formula  symmetry  method  Bi s character of the valence band edge [%]
GdBiSe3  R3m  r2SCAN+rVV10  7